Simulation summary

RhSn2 (space group I4/mcm), Sc substituting for Rh, 1 in 8 | AM05 | density of states within about 0.4 eV of the Fermi level 0.450 states/eV per atom
monoclinic H4CoO2Br2 (space group C2/m) | TM | largest spin moment on one atom 2.576 μB
monoclinic ZrNbIr10 (space group C2/m) | MACE-MPA-0 (machine-learned potential) | bulk modulus 331 GPa
Ta2CoNi5Al4 (space group I4/mmm) | DFT (r2SCAN) | energy of mixing from TaCo3Al2 and TaNi3Al2 in the P4/mmm structure 8.968 meV/atom
monoclinic BaSr2Te2S (space group C2/c) | DFT (LDA) (remark: doubtful) | electron effective mass 0.39 m_e
monoclinic IrNiSe4 (space group C2/m) | HSE06+D3(BJ) | density of states within about 0.2 eV of the Fermi level 0.264 states/eV per atom
rhombohedral GaAl6P7 (space group R3), neutral copper in an interstitial position, relative to the pure elements, supercell of 28 atoms | PET-OMat-S (machine-learned potential) | formation energy 1.31 eV
trigonal PdAu3In3Sn3 (space group P3m1) | DFT (r2SCAN) | lattice constant a 4.457 Å | lattice constant c 13.33 Å
monoclinic ordered W0.5Mo0.5O3 (space group Pm), sheet, 2-layer-thick film | hybrid DFT (HSE06) (remark: doubtful) | electron affinity 6.76 eV
monoclinic PdAu2Sn4 (space group C2/m) | DFT-PBEsol | volume 22.6 Å³/atom
tetragonal RbCaCl3 (1 0 1) (space group P4/mbm), 4.4 Å thick film | DFT (LDA) (remark: doubtful: it includes the strain energy of another functional's geometry) | surface energy 0.30 J/m2
TiAl3-type Pd3In (space group I4/mmm) | DFT (r2SCAN) | density of states within about 0.4 eV of the Fermi level 0.475 states/eV per atom